| Crystal | Symmetry | System | Method | Calculated band gap [eV] |
|---|---|---|---|---|
| Ti₃NbC | #221 | - | hybrid DFT (HSE06) | 0.00 |
| BaSrMg₄Ag₆ | #191 | - | OFR2 | 0.00 |
| AlB₂P₃ | #156 | at 8 GPa | hybrid DFT (HSE06) | 0.46 |
| CaGeP₂ | #122 | - | GLLB-SC | 1.74 |
| MgCdS₂ | #59 | - | hybrid DFT (HSE06) | 2.22 |
| Nb₃Mo₃Al₂C₄ | #156 | - | hybrid DFT (HSE06) | 0.00 |
| orthorhombic Bi₂SiO₅ | #36 | +1.2% shear strain between [001] and [010] | hybrid DFT (HSE06) | 4.02 |
| Ge₇Sn₉ | #156 | - | DFT (r2SCAN) | 0.00 |